DFT results

InGaZnO4 (amorphous), O atom (bonded to 1 In, 1 Ga and 1 Zn; 3.30 Å from the defect) at an O vacancy (charge +2; the missing O was bonded to 2 In and 1 Zn; nearest metals Zn at 2.1 Å, In at 2.2 Å, In at 2.4 Å, Ga at 3.1 Å and Ga at 3.4 Å) by r²SCAN (remark: such values missed their lab check; a learned potential made the glass) => oxygen-17 quadrupolar coupling C_Q 6.13 MHz, EFG tensor asymmetry 0.72
Mg single atom on pristine 1T-phase ZrS2 monolayer, free-standing by rev-vdW-DF2 on r²SCAN+rVV10 geometries (remark: the same calculation in r2SCAN+rVV10 missed its lab check; may not be converged) => E_b at the lowest-energy site, relative to the free atom (positive = bound) 1.72 eV, saddle-point energy for permeation relative to the free atom 1.65 eV
Si(100)-(2×1) with one H on each dimer atom and adsorbed HfCl4, intact molecule, surface coverage 0.85 nm^-2 by RPA@PBEsol//r²SCAN+rVV10 (remark: not checked against measurements) => adsorption energy, defined as E(adsorbate/surface) − E(surface) − E(free adsorbate) -0.39 eV
reaction Mo((CH3)3CN)2(N(CH3)2)2* → Mo((CH3)3CN)(N(CH3)2)2* + (CH3)3CN* on Si-terminated Mo3Si(110) by r²SCAN+rVV10//rev-vdW-DF2 (remark: this method puts whole depositions too far uphill) => reaction energy for separately adsorbed reactants and products -0.77 eV
gas-phase reaction InH2(OSiMe3) → InH2 + OSiMe3 by a collision-limit estimate on PBE0-D3(BJ) (remark: not checked against measurements) => upper-bound log10 k(p→∞) at 200 °C, with k in s⁻¹ -24.1, upper-bound log10 k(p→∞) at 300 °C, with k in s⁻¹ -16.7, upper-bound log10 k(p→∞) at 400 °C, with k in s⁻¹ -11.5
amorphous HfO2 with 6.7 OH per nm², C atom (bonded to 2 O and C) of intact adsorbed tBuCOOH, coverage 0.84 per nm² by r²SCAN ΔSCF on r²SCAN+rVV10 geometries (remark: its lab check passed, but had no case like this; one small patch, and a learned potential made the glass; at best metastable, as a reacted form is lower; less sure, as electrons probably drifted into a level that the hole pulls down) => E_B(C 1s) (adsorbate-free surface E_vac = 0, calibrated to one experimental line) 293.50 eV
HCl on clean anatase TiO2(001), intact molecule, surface coverage 0.78 nm^-2 by ωB97M-V//r²SCAN+rVV10 (remark: not checked against measurements; the real surface's reconstruction is left out; at best metastable, as a reacted form is lower in r2SCAN+rVV10; a bond of the surface opens) => adsorption energy, defined as E(adsorbate/surface) − E(surface) − E(free adsorbate) -0.45 eV
adsorbed Mn monomer at a type-B step (triangular microfacet) on Cu(111) by transition-state theory on PBEsol with r²SCAN+rVV10's prefactor (remark: the same calculation in r2SCAN+rVV10 missed its lab check on barriers; the prefactor is assumed, and may be tenfold off; only a scale, as the barrier is under 3 kT) => k_ex,down per path (T = 400 °C) 1e+11 s⁻¹
titanium disilicide (TiSi2) (Fddd), rhodium at the silicon position (Rh_Si) by RPBE on r²SCAN geometries (remark: not checked against measurements) => Rh impurity formation energy, referenced to bulk Rh and bulk Si 0.81 eV
α-aluminum oxide (R-3c), interstitial copper (Cu_i), charge state +1 by HSE => shortest Cu–O distance around Cu (×6) 2.06 Å, spring constant along the Cu–O axis for each of the 6 nearest O atoms 5.2 eV/Å², shortest Cu–Al distance around Cu (×2) 2.18 Å, spring constant along the Cu–Al axis for each of the 2 nearest Al atoms 8.7 eV/Å²
w-aluminum nitride, nitrogen-on-aluminum antisite defect (N_Al), charge -2, spin 1, about Cs symmetry, nucleus: N with 1 N at 1.33 Å and 3 Al at 1.92 to 1.93 Å, 1.33 Å from the atom with the most spin by HSE => principal component of A(¹⁴N) with the smallest absolute value 2.40 MHz, principal component of A(¹⁴N) with the second-largest magnitude 4.75 MHz, largest-magnitude principal value of the ¹⁴N hyperfine tensor -7.98 MHz, core-polarization correction to the ¹⁴N Fermi-contact hyperfine coupling -7.40 MHz
amorphous oxide with a metal composition of In:Ga:Zn = 1:3:6, O atom (neighbours Ga at 1.79 Å (which has 4 O), Zn at 1.89 Å (4 O), Zn at 1.92 Å (3 O); 2.54 Å from the defect) at interstitial H (charge -1; as H on metal; nearest metals Zn at 1.7 Å, Zn at 1.7 Å, Ga at 2.6 Å, Zn at 2.7 Å and Ga at 3.0 Å) by r²SCAN (remark: such values missed their lab check; a learned potential made the glass; usually not the lowest form at this charge) => oxygen-17 quadrupolar coupling C_Q 3.76 MHz, EFG tensor asymmetry 0.70
gallium zinc oxide (amorphous, 5 Ga per 1 Zn), O atom (bonded to 2 Ga and 1 Zn; 3.69 Å from the defect) at an O vacancy (charge 0; the missing O was bonded to 2 Ga and 1 Zn; nearest metals Ga at 1.6 Å, Ga at 1.8 Å, Zn at 2.5 Å, Ga at 3.0 Å and Ga at 3.3 Å) by r²SCAN (remark: such values missed their lab check; a learned potential made the glass) => oxygen-17 quadrupolar coupling C_Q 5.35 MHz, EFG tensor asymmetry 0.39
clean Si0.75Ge0.25(001)-(2×1) surface, pseudomorphically strained to Si (−1.0% strain), reaction Ge (adatom) + Si (top layer) → Ge (top layer) + Si (adatom) (an adatom's exchange into the top layer), periodic surface cell, 2.36 nm² by transition-state theory on rev-vdW-DF2//r²SCAN+rVV10 (remark: not checked against measurements; a spin crossing wasn't calculated; one random arrangement of the alloy) => log10 k (k in s⁻¹) at 400 °C 4.2, log10 k (k in s⁻¹) at 600 °C 6.3, log10 k (k in s⁻¹) at 800 °C 7.5, log10 k (k in s⁻¹) at 1000 °C 8.4
gas-phase dissociation Me-amd⁺ (rearranged) → CH3NCCH3⁺ + NMe, parent molecule: the neutral radical of the N,N'-dimethylacetamidinato ligand by ωB97M-V//ωB97X-D3(BJ) (remark: not checked against measurements) => dissociation energy (T = 0 K) 0.81 eV
the gas-phase dissociative ionization e⁻ + BrNO → NO⁺ + Br + 2 e⁻ by ωB97M-V//ωB97X-D3(BJ) (remark: not checked against measurements) => thermochemical threshold at 0 K 10.33 eV
a layer of atomic H on the Si-terminated tetragonal WSi2(112) surface, 9.7 H atoms/nm² by r²SCAN+rVV10 on rescaled rev-vdW-DF2 geometries (remark: the same calculation in rev-vdW-DF2 missed its lab check on pure metals) => mean adsorption energy per H atom (H taken from gaseous ½ H2, negative if exothermic) -0.51 eV
gaseous Ir(CO)3, name: tricarbonyliridium by ωB97M-V without VV10//ωB97X-D3(BJ) (remark: not checked against measurements) => static electronic polarizability (α_xx + α_yy + α_zz)/3 13.1 Å^3
rutile cell of 16 TiO2 formula units with 1 O replaced with N and 1 H inserted interstitially, minimum-energy configuration among those examined, no residual stress, sp. gr. Cm, rutile parent-cell axes (a ≤ b) by r²SCAN+rVV10 (remark: not checked against measurements; the rutile cell can't hold a distortion that may lower it; the cell is polar, so this may be a frozen ferroelectric's response; undoped rutile TiO2 comes out much too soft; includes local shifts around the defects) => ionic polarization P_ion (nominal charges) 9.2 μC cm⁻²
P substituting for Co at the Σ5 (310)[001] symmetric tilt grain boundary in fluorite CoSi2, 1.12 at/nm² of solute by r²SCAN (remark: not checked against measurements; a lower structure may exist) => E_seg (best site, relative to the matching site in bulk CoSi2, negative if bound) -0.59 eV
zinc-blende GaAs (F-43m), vacancy of As next to a vacancy of Ga, charge +1, spin 1/2, about Cs symmetry, nucleus: As with 3 Ga at 2.45 Å, with the most spin by DD-PBE0 on HSE06 geometries (remark: sensitive to the k-mesh; rough, as it's sensitive to the k-mesh) => arsenic-75 quadrupolar coupling constant C_Q 57.6 MHz
quartz (silica) (P3_221), technetium at the silicon position (Tc_Si), charge +2, spin 1/2, about C2 symmetry, nucleus: O with 2 Si at 1.58 to 1.63 Å, 4.1 Å from the atom with the most spin, mean of 2 alike by DD-PBE0 on HSE06 geometries => ¹⁷O Fermi contact term -0.85 MHz, ¹⁷O anisotropic HFCC A_aniso (A∥ = A_iso + 2A_aniso) -0.75 MHz, C_Q(¹⁷O) -5.64 MHz, Voronoi atomic spin population ρ 0.003 electrons
gaseous P(NCO)3, name: tris(isocyanato)phosphine by ωB97M-V//ωB97X-D3(BJ) => O 2p AO contribution to the excess-electron MO (optimized anion) 34 %, C 2p AO contribution to the excess-electron MO (optimized anion) 26 %, N 2p AO contribution to the excess-electron MO (optimized anion) 21 %, C 2s AO contribution to the excess-electron MO (optimized anion) 10 %, proportion of the added electron's orbital lying outside the occupied shells of the free atoms at the optimized anion geometry 8 %, RMS orbital radius of the additional electron in the relaxed negative ion 1.9 Å
wurtzite BeO (P63mc), H on O's site, charge -1, H relaxed off the site, like an interstitial beside a vacancy, no free-carrier scattering, 1e20 defects/cm³, averaged over directions by r²SCAN + T-matrix and Boltzmann transport (remark: this method missed its lab check on dopants that give free carriers; the defect's scattering is probably a little low) => relative lowering of the 300 K lattice thermal conductivity 57 %, defect contribution to the thermal resistivity at 300 K 3.7 m K/kW
indium gallium oxide (amorphous, 1 In per 5 Ga), O atom (neighbours Ga at 1.86 Å (which has 5 O), In at 2.14 Å (5 O); H at 0.994 Å; 0.99 Å from the defect) at interstitial H (charge 0; as a hydroxyl; nearest metals Ga at 2.1 Å, Ga at 2.4 Å, In at 2.7 Å, Ga at 2.7 Å and Ga at 3.3 Å) by LAK on r²SCAN geometries (remark: not checked against measurements; a learned potential made the glass; this form is never the stable one in HSE06) => A_iso(¹⁷O) -84.0 MHz, smallest-magnitude principal value of the ¹⁷O hyperfine tensor -70.0 MHz, ¹⁷O hyperfine coupling A_yy (intermediate-magnitude principal value) -70.0 MHz, ¹⁷O hyperfine principal value (largest in magnitude) -110 MHz
β-Si3N4(0001) surface with 6.0 NH2 and 6.0 NH groups per nm², surface N atom (bonded to Si, and to Mo of the adsorbate; accepting an H bond from N; level with the adsorbate-free surface's top heavy atom) beside the adsorbed product of the step N-MoF5* + NH3 → N-MoF4(NH2)* + HF (earlier: MoF6 binds at N-H and loses F as HF), 0.67 nm⁻² coverage by PBEsol ΔSCF on r²SCAN+rVV10 geometries (remark: its lab check passed, but had no case like this; the product may have lower forms; less sure, as electrons probably drifted into a level that the hole pulls down) => E_B(N 1s) (adsorbate-free surface E_vac = 0, calibrated to one experimental line) 400.91 eV, N 1s chemical shift referenced to the substrate's own N 1s line 0.36 eV
In2O3 (amorphous), O atom (neighbours In at 2.03 Å (which has 4 O), In at 2.09 Å (5 O), In at 2.17 Å (5 O); 3.52 Å from the defect) at interstitial H (charge -1; as H on metal; nearest metals In at 1.8 Å, In at 2.0 Å, In at 3.1 Å, In at 3.4 Å and In at 3.4 Å) by LAK ΔSCF on r²SCAN geometries (remark: not checked against measurements; a learned potential made the glass; usually not the lowest form at this charge; includes a lasting rearrangement of the glass; without the cell's charged background, about 0.2 eV higher per unit of positive charge) => E_B(O 1s) − ⟨E_B(O 1s, defect-free film)⟩ -0.22 eV
two-atom system of uncharged Al and Bi in free space, lowest-energy state found, separate α and β spatial orbitals by scalar-relativistic PBE0 (remark: unlike r2SCAN's) => number of excess majority-spin electrons at a distance of 0.25 Å 0.00, number of excess majority-spin electrons at a distance of 0.3 Å 0.00, number of excess majority-spin electrons at a distance of 0.35 Å 0.00, number of excess majority-spin electrons at a distance of 0.4 Å 0.00
Sb on In's site beside a vacancy of Se in free-standing monolayer InSe by dielectric-dependent range-separated hybrid r²SCAN (remark: such values missed their lab check) => acceptor ionization energy (0/−) 2.05 eV, E_CBM - E(0/−) 1.13 eV, (0/-1) charge transition level relative to the vacuum level -4.89 eV, E(−/2−) - E_VBM 2.74 eV, E_CBM - E(−/2−) 0.44 eV, (-1/-2) charge transition level relative to the vacuum level -4.21 eV
OH adsorbed on hydroxylated bixbyite Y2O3(111), with 3.1 bridging OH per nm², intact molecule, surface coverage 0.52 nm^-2 by rev-vdW-DF2//r²SCAN+rVV10 (remark: not checked against measurements; the gap nearly closes, so it's sensitive to the cell and method) => adsorption energy, defined as E(adsorbate/surface) − E(surface) − E(free adsorbate) -2.15 eV
hydroxylated monoclinic ZrO2(-111) facet bearing 4.5 bridging OH groups per square nanometer, bis(ethylcyclopentadienyl)ruthenium adsorbed on a full inhibitor layer of 3-hexyne (bound by hexyne + H* → C6H11*; 3.0 per nm²), 1.33 nm² supercell, gas pressure 10 Pa by transition-state theory on r²SCAN+rVV10 (remark: not checked against measurements; with estimated vibrations) => log10(θ) at adsorption-desorption equilibrium for the intact molecule, 250 °C, reactions ignored -8.7
dissociative electron attachment to gas-phase MoCl5(NH2) yielding Cl⁻ and MoCl4(NH2) by ωB97M-V//ωB97X-D3(BJ) (remark: not checked against measurements; far from the other functionals) => thermochemical threshold at 0 K -2.72 eV